DFT results

GaInO₆Y₂ (space group #187), under an applied pressure of 6 GPa by GW (G0W0@PBEsol) => calculated Eg^dir 4.181 eV